Computed values

HgSnF6 (mercury tin fluoride) (P4/mmm, #123)
functional: LDA
heat of formation: -1.96 eV/atom